{"formula": "Ta3BN", "sg": "Cmcm", "xc": "DFT-r2SCAN", "E_form [eV atom⁻¹]": -0.93}